DFT results

Compound & Space group & Functional & Remark & Largest local moment [μ_B] & J$_s$ [T] & Ferromagnetic stabilization energy relative to the lowest competing magnetic order [meV per magnetic atom] \\
\hline
NbSeBr & R3m & DFT (r2SCAN) & the magnetic order is undecided & 0.46 & 0.08 & 0.0 \\